Task: estimate the HSE06 hybrid DFT result for Sr3Ca3Ag4Zn2 intermetallic in C2/m.
Answer: formation enthalpy -0.2 eV/atom

Q: What does HSE06 hybrid DFT give for W2SiGe3 in Amm2?
A: The lowest optical-branch frequency at the BZ center (negative for an imaginary mode) is 130.8 cm^-1.

Task: estimate the SevenNet-0 (machine-learned potential) result for Na2PbOTe in P4/mmm (remark: without LO-TO splitting).
Answer: ω_max(Γ) 278 cm^-1

Task: estimate the mBEEF result for Ba2CaS3 in P-3m1.
Answer: cell volume per atom 30 Å3/atom

Q: What does r²SCAN50 give for the cadmium zinc sulfide CdZn2S3 in R3m?
A: The computed lowest direct band-gap energy E_dir is 5.402 eV.

Task: estimate the OFR2 result for TiV2Mo intermetallic in Fm-3m (on the lattice of TiNb2Mo) (remark: doubtful).
Answer: magnetic moment 0.7 μB/atom

Task: estimate the r²SCAN+D3(BJ)+SOC result for Ag2HgGeTe4 in I-4 (-0.75% biaxial strain in the (001) plane).
Answer: strain energy per atom 0.422 meV atom⁻¹ and average in-plane stress (tensile positive) -0.285 GPa

Q: What does HSE06 hybrid DFT give for SiC3O8 in C2 (remark: doubtful)?
A: The direction-averaged hole mass mh (harmonic mean) is 2.736 m₀.